Computed values

formula	system	method	remark	result
SiH3Cl* → SiH3* + Cl* on Co/Si-terminated CoSi(100) with 0.6 iPr-dad per nm²	1.56 nm² cell, iPr-dad: 1,4-diisopropyl-1,4-diazabutadiene	harmonic transition-state theory on rev-vdW-DF2	this method missed its lab check on clean surfaces' barriers; it may split as it lands	log10 of the rate constant of the forward reaction in s⁻¹ at 200 °C 8.7; log10 of the rate constant of the forward reaction in s⁻¹ at 300 °C 9.4; log10 of the rate constant of the forward reaction in s⁻¹ at 400 °C 9.9
O* + NH* → N* + OH* on Rh(100)	-	harmonic transition-state theory on rev-vdW-DF2	this method missed its lab check on barriers	log10 of the site-normalized forward rate constant in s⁻¹ at unit coverages, 200 °C 1.7; log10 of the site-normalized forward rate constant in s⁻¹ at unit coverages, 300 °C 3.5; log10 of the site-normalized forward rate constant in s⁻¹ at unit coverages, 400 °C 4.8; log₁₀(k_−1/s⁻¹), reverse step, per site with θ = 1 for each reacting adsorbate, T = 300 °C 4.9
H atom transfer from adsorbed CH3CHCHC to the Al-terminated Ni2Al3(10-11) surface, leaving CH3CCHC*	-	harmonic transition-state theory on RPBE//rev-vdW-DF2	-	log10 of the rate constant of the forward reaction in s⁻¹ at 200 °C 1.7; log10 of the rate constant of the forward reaction in s⁻¹ at 300 °C 3.6; log10 of the rate constant of the forward reaction in s⁻¹ at 400 °C 4.9; log₁₀(k_−1/s⁻¹), reverse step, per site with θ = 1 for each reacting adsorbate, T = 300 °C 3.4
reaction H2* → 2 H* on Ni-terminated δ-Ni2Si(100) (axes b < a < c) precovered with 2.9 PF3 per nm²	in-plane cell area 1.05 nm²	harmonic transition-state theory on RPBE//rev-vdW-DF2	-	log10 of the rate constant of the forward reaction in s⁻¹ at 200 °C 9.4; log10 of the rate constant of the forward reaction in s⁻¹ at 300 °C 10.1; log10 of the rate constant of the forward reaction in s⁻¹ at 400 °C 10.6; log₁₀(k_−1/s⁻¹), reverse step, per site with θ = 1 for each reacting adsorbate, T = 300 °C 8.7; log10 of the reactive sticking probability at 300 °C, assuming no blocking by the layer -2.8
splitting of surface-bound N2O into surface-bound NO and N on the molybdenum (110) surface already carrying 2.3 ethylcyclopentadienyl ligands per square nanometer	in-plane cell area 1.75 nm²	harmonic transition-state theory on optB88-vdW//rev-vdW-DF2	the same calculation in rev-vdW-DF2 missed its lab check on clean surfaces' barriers; an adsorbed state may be short-lived; it may split as it lands	log10 of the rate constant of the forward reaction in s⁻¹ at 200 °C 7.6; log10 of the rate constant of the forward reaction in s⁻¹ at 300 °C 8.6; log10 of the rate constant of the forward reaction in s⁻¹ at 400 °C 9.3
SiH2CH3* fragmentation step giving CH3* + SiH2* on a Ti5Si3(0001) slab with an Si/Ti mixed termination	-	harmonic transition-state theory on RPBE//rev-vdW-DF2	the program warned about an electronic state	log10 of the rate constant of the forward reaction in s⁻¹ at 200 °C -1.4; log10 of the rate constant of the forward reaction in s⁻¹ at 300 °C 1.3; log10 of the rate constant of the forward reaction in s⁻¹ at 400 °C 3.2; log₁₀(k_−1/s⁻¹), reverse step, per site with θ = 1 for each reacting adsorbate, T = 300 °C 2.2
the reaction CH3CH2I* → CH3CHI* + H* on Ru(0001) precovered with 1.3 hfac per nm²	1.59 nm² cell, hfac: hexafluoroacetylacetonate	harmonic transition-state theory on r2SCAN+rVV10//rev-vdW-DF2	the same calculation in rev-vdW-DF2 missed its lab check on clean surfaces' barriers; only an estimate, as no saddle converged; further bonds break past the saddle	log10 of the rate constant of the forward reaction in s⁻¹ at 200 °C 7.3; log10 of the rate constant of the forward reaction in s⁻¹ at 300 °C 8.2; log10 of the rate constant of the forward reaction in s⁻¹ at 400 °C 8.8; log₁₀(k_−1/s⁻¹), reverse step, per site with θ = 1 for each reacting adsorbate, T = 300 °C 5.0
reaction MoCp2* → Mo(Cp)* + (Cp)* on Si-terminated hexagonal MoSi2(10-11)	-	harmonic transition-state theory on optB88-vdW//rev-vdW-DF2	the same calculation in rev-vdW-DF2 missed its lab check on barriers; the surface itself rearranges	log10 of the rate constant of the forward reaction in s⁻¹ at 200 °C 2.5; log10 of the rate constant of the forward reaction in s⁻¹ at 300 °C 4.5; log10 of the rate constant of the forward reaction in s⁻¹ at 400 °C 6.0
the reaction Ir(MeCp)(cod)* + O* → Ir(cyclo[C(CH2)CHCHCHCH])(cod)* + OH* on Ir(100)	cod: 1,5-cyclooctadiene	harmonic transition-state theory on optB88-vdW//rev-vdW-DF2	the same calculation in rev-vdW-DF2 missed its lab check on barriers	log10 of the site-normalized forward rate constant in s⁻¹ at unit coverages, 200 °C 8.5; log10 of the site-normalized forward rate constant in s⁻¹ at unit coverages, 300 °C 9.1; log10 of the site-normalized forward rate constant in s⁻¹ at unit coverages, 400 °C 9.6
SiH2Cl2* dissociation to SiH2Cl* + Cl* on the Ru/Si termination of CsCl-type RuSi(110), O-precovered at 12.3 nm⁻²	in-plane cell area 0.97 nm²	harmonic transition-state theory on optB88-vdW//rev-vdW-DF2	the same calculation in rev-vdW-DF2 missed its lab check on clean surfaces' barriers; the surface itself rearranges; it may split as it lands; the layer has a lower arrangement that the search missed; the layer rearranges into a higher form than its reference, and a lower one may exist; the search may have missed a lower arrangement of the layer; may include a further rebuilding of the surface; only an estimate, as no saddle converged	log10 of the rate constant of the forward reaction in s⁻¹ at 200 °C -11.1; log10 of the rate constant of the forward reaction in s⁻¹ at 300 °C -7.0; log10 of the rate constant of the forward reaction in s⁻¹ at 400 °C -4.2
reaction of adsorbed AlH(CH3)2 with adsorbed CuI to form adsorbed AlH(CH3)2I and an adsorbed copper atom on Al/Cu-terminated θ-CuAl2(101)	-	harmonic transition-state theory on RPBE//rev-vdW-DF2	-	log10 of the site-normalized forward rate constant in s⁻¹ at unit coverages, 200 °C 6.5; log10 of the site-normalized forward rate constant in s⁻¹ at unit coverages, 300 °C 7.5; log10 of the site-normalized forward rate constant in s⁻¹ at unit coverages, 400 °C 8.3
reaction AlH3(N(CH3)3)* → AlH3* + N(CH3)3* on Al/Rh-terminated RhAl(110) precovered with 15.8 Al per nm²	in-plane cell area 1.01 nm²	harmonic transition-state theory on RPBE//rev-vdW-DF2	the surface itself rearranges; an adsorbed state may be short-lived; the barrier may be too high, as the path starts above the reactants' lowest state; may be too fast, as any rise to the separated fragments isn't counted	log10 of the rate constant of the forward reaction in s⁻¹ at 200 °C 7.6; log10 of the rate constant of the forward reaction in s⁻¹ at 300 °C 8.6; log10 of the rate constant of the forward reaction in s⁻¹ at 400 °C 9.3
the reaction SiH3OCH3* → SiH2OCH3* + H* on Si-terminated ZrSi2(021) (axes c < a < b)	-	harmonic transition-state theory on RPBE//rev-vdW-DF2	the reactant is unbound in this method, so this means little	log10 of the rate constant of the forward reaction in s⁻¹ at 200 °C 11.3; log10 of the rate constant of the forward reaction in s⁻¹ at 300 °C 11.8; log10 of the rate constant of the forward reaction in s⁻¹ at 400 °C 12.1
reaction SiH3CH3* → CH3* + SiH3* on Si-terminated NbSi2(10-12) precovered with 7.8 CH3 per nm²	in-plane cell area 1.53 nm²	harmonic transition-state theory on optB88-vdW//rev-vdW-DF2	the same calculation in rev-vdW-DF2 missed its lab check on clean surfaces' barriers; the surface itself rearranges; the barrier may be far too high, as the path may not begin at the reactant's lowest pose; the layer rearranges into a higher form than its reference, and a lower one may exist; may include a further rebuilding of the surface; only an estimate, as no saddle converged	log10 of the rate constant of the forward reaction in s⁻¹ at 200 °C -8.7; log10 of the rate constant of the forward reaction in s⁻¹ at 300 °C -5.5; log10 of the rate constant of the forward reaction in s⁻¹ at 400 °C -3.2
elementary step Si2H6* → SiH3SiH2* + H* on NiSi(111) (Ni/Si termination, Cl precoverage 6.9 nm⁻²)	in-plane cell area 1.16 nm²	harmonic transition-state theory on rev-vdW-DF2	this method missed its lab check on clean surfaces' barriers; the surface itself rearranges	log10 of the rate constant of the forward reaction in s⁻¹ at 200 °C 10.4; log10 of the rate constant of the forward reaction in s⁻¹ at 300 °C 10.7; log10 of the rate constant of the forward reaction in s⁻¹ at 400 °C 10.9
reaction Pt(CH2CHCH2)2* → Pt(CH2CHCH2)* + CH2CHCH2* on Si-terminated PtSi(011) (axes b < a < c) precovered with 15.8 Si per nm²	in-plane cell area 1.58 nm²	harmonic transition-state theory on RPBE//rev-vdW-DF2	the surface itself rearranges; the barrier may be far too high, as the path may not begin at the reactant's lowest pose; the search may have missed a lower arrangement of the layer; may be too fast, as any rise to the separated fragments isn't counted	log10 of the rate constant of the forward reaction in s⁻¹ at 200 °C 3.4; log10 of the rate constant of the forward reaction in s⁻¹ at 300 °C 4.9; log10 of the rate constant of the forward reaction in s⁻¹ at 400 °C 6.0
the reaction cyclo[CH(SiH)CHCHCHCH]* → (Cp)* + SiH* on Co/Si-terminated CoSi2(110)	-	harmonic transition-state theory on optB88-vdW//rev-vdW-DF2	the same calculation in rev-vdW-DF2 missed its lab check on barriers	log10 of the rate constant of the forward reaction in s⁻¹ at 200 °C 7.9; log10 of the rate constant of the forward reaction in s⁻¹ at 300 °C 9.0; log10 of the rate constant of the forward reaction in s⁻¹ at 400 °C 9.8; log₁₀(k_−1/s⁻¹), reverse step, per site with θ = 1 for each reacting adsorbate, T = 300 °C 5.5
splitting of surface-bound SiCl3N(CH3)2 into surface-bound N(CH3)2 and SiCl3 on the Si-terminated (210) face of HfSi (b shortest, a longest)	-	harmonic transition-state theory on optB88-vdW//rev-vdW-DF2	the same calculation in rev-vdW-DF2 missed its lab check on barriers; only an estimate, as no saddle converged; further bonds break past the saddle	log10 of the rate constant of the forward reaction in s⁻¹ at 200 °C 12.2; log10 of the rate constant of the forward reaction in s⁻¹ at 300 °C 12.2; log10 of the rate constant of the forward reaction in s⁻¹ at 400 °C 12.3; log₁₀(k_−1/s⁻¹), reverse step, per site with θ = 1 for each reacting adsorbate, T = 300 °C -1.0; log10 of the reaction probability per gas-surface collision at 300 °C 0.0
reaction AlH3(N(CH3)3)* → AlH2(N(CH3)3)* + H* on Al-terminated Al3Ti(110) precovered with 3.6 N(CH3)2 per nm²	in-plane cell area 1.4 nm²	harmonic transition-state theory on RPBE//rev-vdW-DF2	an adsorbed state may be short-lived; it may split as it lands; the layer rearranges into a higher form than its reference, and a lower one may exist; may be too fast, as any rise to the separated fragments isn't counted; the reactant is unbound in this method, so this means little	log10 of the rate constant of the forward reaction in s⁻¹ at 200 °C 1.2; log10 of the rate constant of the forward reaction in s⁻¹ at 300 °C 3.0; log10 of the rate constant of the forward reaction in s⁻¹ at 400 °C 4.2
CH2NH2* → CH2* + NH2* on the Sc/Si-terminated ScSi(010) surface (lattice parameters c < a < b)	-	harmonic transition-state theory on optB88-vdW//rev-vdW-DF2	the same calculation in rev-vdW-DF2 missed its lab check on barriers	log10 of the rate constant of the forward reaction in s⁻¹ at 200 °C 2.5; log10 of the rate constant of the forward reaction in s⁻¹ at 300 °C 4.5; log10 of the rate constant of the forward reaction in s⁻¹ at 400 °C 5.9; log₁₀(k_−1/s⁻¹), reverse step, per site with θ = 1 for each reacting adsorbate, T = 300 °C -2.1
Al(N(CH3)2)3* → Al(N(CH3)2)2* + N(CH3)2* on Al/Ni-terminated NiAl(110) with 3.0 CH2CHCH2 nm⁻² preadsorbed	in-plane cell area 1.64 nm²	harmonic transition-state theory on r2SCAN+rVV10//rev-vdW-DF2	the same calculation in rev-vdW-DF2 missed its lab check on clean surfaces' barriers; the layer rearranges into a higher form than its reference, and a lower one may exist; may be too fast, as any rise to the separated fragments isn't counted	log10 of the rate constant of the forward reaction in s⁻¹ at 200 °C 4.1; log10 of the rate constant of the forward reaction in s⁻¹ at 300 °C 5.8; log10 of the rate constant of the forward reaction in s⁻¹ at 400 °C 7.0; log10 of the reactive sticking probability at 300 °C, assuming no blocking by the layer -0.8
the reaction CH3CH2CH2CH2* → CH3CH2CH2CH* + H* on Al/Ru-terminated RuAl(110)	-	harmonic transition-state theory on RPBE//rev-vdW-DF2	-	log10 of the rate constant of the forward reaction in s⁻¹ at 200 °C 11.5; log10 of the rate constant of the forward reaction in s⁻¹ at 300 °C 11.8; log10 of the rate constant of the forward reaction in s⁻¹ at 400 °C 12.0; log₁₀(k_−1/s⁻¹), reverse step, per site with θ = 1 for each reacting adsorbate, T = 300 °C 8.5
the reaction SiH3CH3* → CH3* + SiH3* on Si-terminated MnP-type RhSi(011) (axes b < a < c) precovered with 20.2 Rh per nm²	1.58 nm² cell	harmonic transition-state theory on RPBE//rev-vdW-DF2	it may split as it lands; the path may rise further; only an estimate, as no saddle converged; further bonds break past the saddle	log10 of the rate constant of the forward reaction in s⁻¹ at 200 °C 11.7; log10 of the rate constant of the forward reaction in s⁻¹ at 300 °C 11.8; log10 of the rate constant of the forward reaction in s⁻¹ at 400 °C 11.9
reaction Al(iPr-amd)I* → Al(iPr-amd)* + I* on Al/Cu-terminated η2-CuAl(001) (axes b < c < a)	iPr-amd: N,N'-diisopropylacetamidinate	harmonic transition-state theory on r2SCAN+rVV10//rev-vdW-DF2	the same calculation in rev-vdW-DF2 missed its lab check on barriers	log10 of the rate constant of the forward reaction in s⁻¹ at 200 °C 6.2; log10 of the rate constant of the forward reaction in s⁻¹ at 300 °C 7.3; log10 of the rate constant of the forward reaction in s⁻¹ at 400 °C 8.1; log₁₀(k_−1/s⁻¹), reverse step, per site with θ = 1 for each reacting adsorbate, T = 300 °C 11.1
surface reaction NiCl2(ads) + B(ads) → NiCl(ads) + BCl(ads) on Ni(111)	-	harmonic transition-state theory on r2SCAN+rVV10//rev-vdW-DF2	the same calculation in rev-vdW-DF2 missed its lab check on barriers; the saddle is only one stage's, and another may be higher; a lower path, on which other bonds change too, may exist; DFT didn't follow the whole path	log10 of the site-normalized forward rate constant in s⁻¹ at unit coverages, 200 °C 5.8; log10 of the site-normalized forward rate constant in s⁻¹ at unit coverages, 300 °C 7.0; log10 of the site-normalized forward rate constant in s⁻¹ at unit coverages, 400 °C 7.8; log₁₀(k_−1/s⁻¹), reverse step, per site with θ = 1 for each reacting adsorbate, T = 300 °C 5.5
loss of one H atom from adsorbed CH3CH(CH3)O to the Co(0001) surface, leaving CH3C(CH3)O* and H*	-	harmonic transition-state theory on RPBE//rev-vdW-DF2	-	log10 of the rate constant of the forward reaction in s⁻¹ at 200 °C 2.7; log10 of the rate constant of the forward reaction in s⁻¹ at 300 °C 4.5; log10 of the rate constant of the forward reaction in s⁻¹ at 400 °C 5.8; log₁₀(k_−1/s⁻¹), reverse step, per site with θ = 1 for each reacting adsorbate, T = 300 °C 8.6
CNH2* → CNH* + H* step on Al-terminated D0₂₃-ZrAl3(110)	-	harmonic transition-state theory on rev-vdW-DF2	this method missed its lab check on barriers	log10 of the rate constant of the forward reaction in s⁻¹ at 200 °C 3.0; log10 of the rate constant of the forward reaction in s⁻¹ at 300 °C 4.7; log10 of the rate constant of the forward reaction in s⁻¹ at 400 °C 5.9; log₁₀(k_−1/s⁻¹), reverse step, per site with θ = 1 for each reacting adsorbate, T = 300 °C 4.0